Simulation summary

Q: What does LDA give for the (110) V<sub>2</sub>MoCr surface [P4/mmm] (8.4 Å thick)?
A: The calculated band gap is 0.00 eV.